BEEF-vdW run on Rh2AgAuP4O16 (C2/m) (remark: doubtful: it includes the strain energy of another functional's geometry) finished: energy of mixing ΔE_mix (reference states: RhAgP2O8 and RhAuP2O8, both in space group C2/m) = -0.111 meV/atom